[HSE06] diamond cubic elemental silicon (Fd-3m, #227), substitutional Mg dopant (Mg_Si), charge 0, spin 1, about C3v symmetry, nucleus: Si with 3 Si at 2.32 to 2.33 Å and 1 Mg at 2.61 Å, with the most spin, mean of 3 alike (remark: the isotropic part lacks core polarization): ²⁹Si A-tensor principal component of least magnitude = -17.0 MHz, intermediate-magnitude principal value of the ²⁹Si hyperfine tensor = -17.7 MHz, largest-magnitude principal value of the ²⁹Si hyperfine tensor = -75.1 MHz